DFT results

According to DFT-r2SCAN, CaPtAl2 (R3m) has a heat of formation of -0.85 eV/atom.
According to DFT-r2SCAN, Y4AgAu2 (R-3m) has a heat of formation of -0.58 eV/atom.
At the DFT-r2SCAN level, TiFe2Ni (P4/mmm) shows a heat of formation of -0.15 eV/atom.
According to DFT-r2SCAN, Yb2Fe3Si5 (P4/mnc) has a heat of formation of -0.48 eV/atom.
At the DFT-r2SCAN level, Ti4MoBi (C2/m) shows a heat of formation of -0.13 eV/atom.
At the DFT-r2SCAN level, BaNH (Cmcm) shows a heat of formation of -0.74 eV/atom. Experimentally, BaNH (Fm-3m) has a formation enthalpy of -53.8 kcal/mol (298 K).
At the DFT-r2SCAN level, Zr4TaRu5 (P4/mmm) shows a heat of formation of -0.64 eV/atom.
At the DFT-r2SCAN level, Hf3PN (Cmcm) shows a heat of formation of -1.47 eV/atom.
According to DFT-r2SCAN, SrPtGe3 (I4mm) has a heat of formation of -0.66 eV/atom.
According to DFT-r2SCAN, Na3ScF7 (Cm) has a heat of formation of -3.15 eV/atom.
At the DFT-r2SCAN level, MgHfGa2 (P4/mmm) shows a heat of formation of -0.36 eV/atom.
At the DFT-r2SCAN level, Cs3Ca2HgF9 (P-3m1) shows a heat of formation of -3.23 eV/atom.